Task: estimate the optB88-vdW result for a vanadium-for-W substitution (site 1 of 2) in MoW2N3 (P31c, no. 159) (1 in every 12 substituted).
Answer: near-Fermi-level density of states (DOS, window half-width ≈ 0.4 eV) 0.548 states/eV per atom

Q: What does rVV10 give for TaWMo2Se8 (Pmm2, no. 25) (remark: doubtful)?
A: The near-Fermi-level density of states (DOS, window half-width ≈ 0.4 eV) is 0.257 states/eV per atom.

Q: What does GGA-PBE give for InAlNSb (P3m1)?
A: The near-Fermi-level density of states (DOS, window half-width ≈ 0.4 eV) is 0.226 states/eV per atom.

Q: What does GGA-PBE give for the (11-20) surface of hcp Zn (P63/mmc) (9.2 Å film) (remark: doubtful)?
A: The near-Fermi-level density of states (DOS, window half-width ≈ 0.4 eV) is 0.384 states/eV per atom.

Task: estimate the GGA-PBE result for a Pb-for-In substitution (Pb_{In}) in antiperovskite Sc3InN (Pm-3m, no. 221) (12.5% Pb-doped).
Answer: near-Fermi-level density of states (DOS, window half-width ≈ 0.4 eV) 0.493 states/eV per atom

Q: What does GGA-PBE give for Ca2Pd3AuSi4 (C222, no. 21)?
A: The near-Fermi-level density of states (DOS, window half-width ≈ 0.4 eV) is 0.467 states/eV per atom and the enthalpy of mixing ΔH_mix from the I4/mmm end members CaPd2Si2 and CaAu2Si2 is -0.178 meV per atom.

Q: What does WC give for rock-salt ScAs (Fm-3m)?
A: The near-Fermi-level density of states (DOS, window half-width ≈ 0.4 eV) is 0.152 states/eV per atom.

Q: What does PBE+D3(BJ) give for a P-for-S substitution (P_{S}) (site 1 of 3) in WReS3Se (P3m1, no. 156) (16.7% P-doped)?
A: The near-Fermi-level density of states (DOS, window half-width ≈ 0.4 eV) is 0.248 states/eV per atom.

Q: What does rSCAN give for a Sb-for-Ge substitution (Sb_{Ge}) in Pb2GeSn (R3m, no. 160) (25% Sb-doped)?
A: The near-Fermi-level density of states (DOS, window half-width ≈ 0.4 eV) is 0.233 states/eV per atom.

Task: estimate the WC result for a neutral S vacancy in Hf2S (P63/mmc) (24-atom cell).
Answer: near-Fermi-level density of states (DOS, window half-width ≈ 0.4 eV) 0.484 states/eV per atom

Q: What does GGA-PBE give for RhCo2Ni2 (Immm, no. 71)?
A: The near-Fermi-level density of states (DOS, window half-width ≈ 0.4 eV) is 1.257 states/eV per atom, the spin polarization around the Fermi energy is -43.17 % and the maximum spin magnetic moment on a single atom is 1.753 μB.

Q: What does vdW-DF give for a Sb-for-Si substitution (Sb_{Si}) (next to 2 Ge, 1 Ir and 5 Ni) in IrNi3GeSi3 (Pm, no. 6) (16.7% Sb-doped)?
A: The near-Fermi-level density of states (DOS, window half-width ≈ 0.4 eV) is 0.319 states/eV per atom.

Q: What does LDA give for a neutral missing Hf atom (v_{Hf}) in Hf3Cu4Ge2 (P-62m, no. 189) (27-atom supercell)?
A: The near-Fermi-level density of states (DOS, window half-width ≈ 0.4 eV) is 0.413 states/eV per atom.

Q: What does GGA-PBE give for a neutral missing Sb atom (v_{Sb}) (8-fold site) in Hf2GaSb3 (P-4m2, no. 115) (24-atom supercell)?
A: The near-Fermi-level density of states (DOS, window half-width ≈ 0.4 eV) is 0.464 states/eV per atom.

Q: What does GGA-PBEsol give for GaAl7As8 (C2/m, no. 12)?
A: The near-Fermi-level density of states (DOS, window half-width ≈ 0.4 eV) is 0.255 states/eV per atom.

Task: estimate the rVV10 result for an As-for-Se substitution (As_{Se}) (site 2 of 4) in NbW3Se8 (P-6m2, no. 187) (1 in every 24 substituted).
Answer: near-Fermi-level density of states (DOS, window half-width ≈ 0.4 eV) 0.380 states/eV per atom

Q: What does rSCAN give for a neutral missing Zr atom (v_{Zr}) in D023 ZrAl3 (I4/mmm, no. 139) (40-atom supercell)?
A: The near-Fermi-level density of states (DOS, window half-width ≈ 0.4 eV) is 0.271 states/eV per atom.

Q: What does GGA-PBE give for a vanadium-for-Ta substitution in TiTaC2 (R-3m, no. 166) (1 in every 8 substituted)?
A: The near-Fermi-level density of states (DOS, window half-width ≈ 0.4 eV) is 0.310 states/eV per atom.

Task: estimate the LDA result for a Mn-for-Ti substitution (Mn_{Ti}) in ZrTi2N3 (Immm, no. 71) (10% Mn-doped).
Answer: near-Fermi-level density of states (DOS, window half-width ≈ 0.4 eV) 0.403 states/eV per atom, spin polarization around the Fermi energy -0.60 %, total spin moment per cell 4.285 μB and maximum spin magnetic moment on a single atom 4.050 μB

Task: estimate the revTPSS result for Pt2GeSi (P21/m, no. 11).
Answer: near-Fermi-level density of states (DOS, window half-width ≈ 0.4 eV) 0.259 states/eV per atom

Q: What does GGA-PBEsol give for La substituting for Sr in BaSrSbVO6 (F-43m) (1 in 4) (remark: doubtful)?
A: The near-Fermi-level density of states (DOS, window half-width ≈ 0.4 eV) is 0.382 states/eV per atom and the spin polarization around the Fermi energy is 94.52 %.

Q: What does GGA-PBEsol give for Ti4CdAlC2 (P-6m2, no. 187)?
A: The near-Fermi-level density of states (DOS, window half-width ≈ 0.4 eV) is 0.545 states/eV per atom.

Task: estimate the GGA-PBEsol result for a neutral missing Ni atom (v_{Ni}) in B2 NiAl (32-atom supercell).
Answer: near-Fermi-level density of states (DOS, window half-width ≈ 0.4 eV) 0.428 states/eV per atom

Q: What does rSCAN give for a sheet of NbWS2Te2?
A: The near-Fermi-level density of states (DOS, window half-width ≈ 0.4 eV) is 0.554 states/eV per atom.

Q: What does LDA give for a W-for-Ta substitution (W_{Ta}) in TaVC2 (R-3m, no. 166) (1 in every 7 substituted)?
A: The near-Fermi-level density of states (DOS, window half-width ≈ 0.4 eV) is 0.431 states/eV per atom.

Task: estimate the r²SCAN result for a neutral missing Al atom (v_{Al}) in Nb6AlIn (Pm-3, no. 200) (32-atom supercell).
Answer: near-Fermi-level density of states (DOS, window half-width ≈ 0.4 eV) 1.159 states/eV per atom

Q: What does GGA-PBE give for a sheet of TaMoS4?
A: The near-Fermi-level density of states (DOS, window half-width ≈ 0.4 eV) is 0.430 states/eV per atom.

Task: estimate the rSCAN result for Hf3N2 (C2/m, no. 12).
Answer: near-Fermi-level density of states (DOS, window half-width ≈ 0.4 eV) 0.291 states/eV per atom

Q: What does revPBE give for TiIn3O6 (R3, no. 146) (remark: doubtful)?
A: The near-Fermi-level density of states (DOS, window half-width ≈ 0.4 eV) is 0.280 states/eV per atom and the spin polarization around the Fermi energy is 46.55 %.

Task: estimate the r²SCAN result for Cd substituting for Li (site 4 of 6) in Li11Mg (P-6m2) (1 in 44).
Answer: near-Fermi-level density of states (DOS, window half-width ≈ 0.4 eV) 0.396 states/eV per atom

Q: What does vdW-DF-cx give for Br substituting for S in HfTiS2Se2 (P-3m1) (25% Br)?
A: The near-Fermi-level density of states (DOS, window half-width ≈ 0.4 eV) is 0.393 states/eV per atom.

Q: What does LDA give for a 2D sheet of IrAsI (remark: doubtful)?
A: The near-Fermi-level density of states (DOS, window half-width ≈ 0.4 eV) is 0.654 states/eV per atom.